formula; system; theory; remark; core-level Hf 4f7/2 binding-energy shift (relative to the substrate's own line) [eV]
hydroxylated (-111) surface of monoclinic HfO2 with 2.3 terminal and 2.3 bridging OH groups per nm²; "surface Hf atom (bonded to 6 O, and to O of the adsorbate; 1.6 Å below the adsorbate-free surface's top heavy atom) beside the adsorbed product of the step Ru(dmbd)(CO)3 → Ru(dmbd)(CO)2* + CO (dmbd = 2,3-dimethylbutadiene), θ = 0.76 nm⁻²"; HSE06 ΔSCF on r2SCAN+rVV10 geometries; "its lab check passed, but had no case like this; the product may have lower forms; less sure for a transition metal in a compound"; 0.35